monoclinic PbSi8C (#8) by hybrid DFT (HSE06) -> calculated band-gap energy 0.0 eV
cubic AlRu2Nb (#225), Bi_Nb, substituted fraction x = 1/8 by mBEEF (remark: doubtful: it includes the strain energy of another functional's geometry) -> substitution energy 2.9 eV
trigonal Hf3S4Te2 (#156), Ta_Hf (site 2 of 3), substituted fraction x = 1/12 by rev-vdW-DF2 (remark: doubtful: it includes the strain energy of another functional's geometry) -> substitution energy 2.4 eV
rhombohedral Sn6InCuAu4 (#146), Pt_Au (site 1 of 4), substituted fraction x = 1/8 by DFT-PBEsol -> DOS near E_F (about ±0.4 eV) 0.377 states/eV per atom
tetragonal InAu4Sc5 (#123), (1 0 1) facet, 13.2 Å thick by PET-OMat-S (machine-learned potential) -> E_surf 1.2 J m⁻²
monoclinic WTa3S7Se (#8), V_Ta (q = 0) (site 3 of 3), 36 atoms/cell by DFT (r2SCAN) -> DOS near E_F (about ±0.4 eV) 0.487 states/eV per atom
A15 AlNb3 (#223), Co_Nb, substituted fraction x = 1/24 by AM05 (remark: doubtful: it includes the strain energy of another functional's geometry) -> substitution energy 0.1 eV
rhombohedral HgK4P2 (#166), (11-20) facet, 11.2 Å thick by DFT (r2SCAN) -> average nearest-neighbor distance 2.851 Å, film thickness t from the outermost nuclear positions 8.605 Å, min. internuclear distance 2.392 Å
tetragonal InRh2Zr2 (#127), (1 0 0) facet, 7.5 Å thick by DFT (r2SCAN) -> DOS near E_F (about ±0.2 eV) 0.597 states/eV per atom
rhombohedral Mn3Y3S8 (#166), V_Y (q = 0), 28 atoms/cell by DFT (LDA) (remark: not the ground state) -> DOS near E_F (about ±0.4 eV) 0.326 states/eV per atom, spin polarization around the Fermi energy 94.86 %, cell spin magnetic moment 25 μ_B, largest atomic spin magnetic moment 4.354 μ_B
monoclinic Rh3Ir3Sc2B4 (#10), Pt_Rh (site 1 of 3), substituted fraction x = 1/6 by SevenNet-0 (machine-learned potential) -> substitution energy 0.0 eV
tetragonal CuHf3 (#123), (1 1 0) facet, 11.0 Å thick by rev-vdW-DF2 -> DOS near E_F (about ±0.2 eV) 1.216 states/eV per atom
monoclinic GaYO3 (#15) by hybrid DFT (HSE06) -> calculated largest gap near E_F 5.063 eV, calculated energy separation between the highest filled and lowest empty states 5.063 eV
BaAlNbO5 (C2/c) by hybrid DFT (HSE06) -> average volume per atom 14 Å³/atom
NbW3Se5Te3 (P3m1), neutral Li interstitial, 36-atom cell, from the pure elements by vdW-DF (remark: doubtful: it includes the strain energy of another functional's geometry) -> defect formation energy -0.3 eV
cubic AlHgCoRh (#216) by DFT (r2SCAN) -> net spin moment 0.3 Bohr magnetons per atom